Computed values

ordered Hf0.8Zr0.2C(110) surface (I4/m) (20.7 Å film) was studied in r2SCAN meta-GGA, where its density of states within about 0.2 eV of the Fermi level equals 0.111 states/eV per atom. Nb5Mo4Cu(101) surface (P4/mmm) (9.4 Å film) was studied in HSE06 hybrid DFT, where its density of states within about 0.2 eV of the Fermi level equals 0.634 states/eV per atom. The (11-20) surface of PtSbSe (P3m1) (3.9 Å film) was studied in BEEF-vdW (remark: doubtful), where its density of states within about 0.2 eV of the Fermi level equals 0.814 states/eV per atom. Ni2SeTe2(001) surface (P-1) (9.9 Å film) was studied in HSEsol, where its density of states within about 0.2 eV of the Fermi level equals 0.372 states/eV per atom. Within DFT (PBEsol), Co3Ag2Cu2(11-20) surface (R3m) (6.5 Å film) is found to have a density of states within about 0.2 eV of the Fermi level of 0.785 states/eV per atom, a spin polarisation near the Fermi level of -60.81 % and a largest spin moment on one atom of 1.872 μB. HfTa4Si3(101) surface (I4/mcm) (6.8 Å film) was studied in HISS, where its density of states within about 0.2 eV of the Fermi level equals 0.345 states/eV per atom. Within rev-vdW-DF2, Mg2Sc3Pd4(0001) surface (P-3m1) (8.7 Å film) is found to have a density of states within about 0.2 eV of the Fermi level of 0.725 states/eV per atom. Within DFT (PBEsol), MgZn2Al2(100) surface (I4/mmm) (11.6 Å film) (remark: doubtful) is found to have a density of states within about 0.2 eV of the Fermi level of 0.420 states/eV per atom. A (110) film of ZrTiPd2 (about 13 Å thick (on the ordered crystal's own axes)) was studied in r2SCAN meta-GGA, where its density of states within about 0.2 eV of the Fermi level equals 0.903 states/eV per atom. Within HSE12, V4NiGa (Cmmm) is found to have a density of states within about 0.2 eV of the Fermi level of 0.458 states/eV per atom. Within TM, Ag3SiTe4(100) surface (I-42m) (15.4 Å film) is found to have a density of states within about 0.2 eV of the Fermi level of 0.416 states/eV per atom. Within DFT (PBEsol), a (110)-oriented slab of TiNbVIr (about 13 Å thick) is found to have a density of states within about 0.2 eV of the Fermi level of 0.858 states/eV per atom. IrCoNiAl3 (Amm2) was studied in v2-sregTM, where its density of states within about 0.2 eV of the Fermi level equals 0.302 states/eV per atom, its spin polarisation near the Fermi level equals 35.31 % and its largest spin moment on one atom equals 0.891 μB. Within DFT (PBEsol), La3Ag2Zn(110) surface (P4/mmm) (5.3 Å film) is found to have a density of states within about 0.2 eV of the Fermi level of 1.584 states/eV per atom. Ti2WCu4Al(010) surface (P2_1/m) (6.7 Å film) was studied in AM05, where its density of states within about 0.2 eV of the Fermi level equals 0.725 states/eV per atom. The (11-20) surface of YCuSi (P-6m2) (8.1 Å film) was studied in r2SCAN+SOC, where its density of states within about 0.2 eV of the Fermi level equals 0.515 states/eV per atom. Mg5Rh6Sn(010) surface (Cmmm) (19.7 Å film) was studied in HSE06 hybrid DFT (remark: doubtful), where its density of states within about 0.2 eV of the Fermi level equals 0.378 states/eV per atom. A (100)-oriented slab of Ag4Zn5 (about 8 Å thick ({110} on the underlying cubic axes), with Au for the outermost Ag) was studied in DFT (PBEsol), where its density of states within about 0.2 eV of the Fermi level equals 0.358 states/eV per atom. Within HSE06 hybrid DFT, the (100) surface of Zr2Al3 (Fdd2) (7.2 Å film) is found to have a density of states within about 0.2 eV of the Fermi level of 0.532 states/eV per atom. TaNbCo(110) surface (Fmmm) (6.4 Å film) was studied in HSE06 hybrid DFT, where its density of states within about 0.2 eV of the Fermi level equals 0.729 states/eV per atom. Ru3Ir2Ni(11-20) surface (P3m1) (4.0 Å film) was studied in r2SCAN+rVV10, where its density of states within about 0.2 eV of the Fermi level equals 1.657 states/eV per atom. NbCuSe2(11-20) surface (P6_3mc) (5.3 Å film) was studied in DFT (PBEsol), where its density of states within about 0.2 eV of the Fermi level equals 0.443 states/eV per atom. Mg2Pd3Sn2(11-20) surface (R3m) (11.2 Å film) was studied in HSE06 hybrid DFT (remark: doubtful), where its density of states within about 0.2 eV of the Fermi level equals 0.385 states/eV per atom. Within optB88-vdW, a (010)-oriented slab of Hf2ZrIn3 (about 13 Å thick ({110} on the underlying tetragonal axes), with Ga for the outermost In) is found to have a density of states within about 0.2 eV of the Fermi level of 0.680 states/eV per atom. Zr2GaC (R3m) was studied in HSE06 hybrid DFT, where its density of states within about 0.2 eV of the Fermi level equals 0.240 states/eV per atom and its mean Fermi velocity equals 6.282 10⁵ m/s. CaLa4Ag5(110) surface (P4/mmm) (5.2 Å film) was studied in BLYP (remark: doubtful), where its density of states within about 0.2 eV of the Fermi level equals 1.431 states/eV per atom. The (100) surface of Pd8InAl2 (C2/m) (12.9 Å film) was studied in r2SCAN+D3(BJ), where its density of states within about 0.2 eV of the Fermi level equals 0.395 states/eV per atom. Y3Fe4Ga4(001) surface (I-43m) (10.9 Å film) was studied in r2SCAN meta-GGA, where its density of states within about 0.2 eV of the Fermi level equals 0.673 states/eV per atom, its spin polarisation near the Fermi level equals 4.34 % and its largest spin moment on one atom equals 2.495 μB. Ta3Mo(100) surface (I4/mmm) (11.5 Å film) was studied in HSE06 hybrid DFT, where its density of states within about 0.2 eV of the Fermi level equals 0.866 states/eV per atom. Within HSE12, Ba3Ag2Sn2(010) surface (C2/m) (12.4 Å film) is found to have a density of states within about 0.2 eV of the Fermi level of 0.385 states/eV per atom. A (10-10)-oriented slab of Rh2In2Sn (about 8 Å thick (on the ordered crystal's own axes), with Al for the outermost In) was studied in HSE06 hybrid DFT (remark: doubtful), where its density of states within about 0.2 eV of the Fermi level equals 0.359 states/eV per atom. HfAuAl(11-20) surface (P-6m2) (4.4 Å film) was studied in DFT (PBEsol), where its density of states within about 0.2 eV of the Fermi level equals 0.958 states/eV per atom.